1. TbNiGa (space group Pnma): r²SCAN product of resistivity and electron mean free path along the least favourable axis 22.8 ×10⁻¹⁶ Ω m²
2. tetragonal Au₅As (space group P4/mmm, tetragonal): r²SCAN product of resistivity and electron mean free path along the least favourable axis 11.4 ×10⁻¹⁶ Ω m²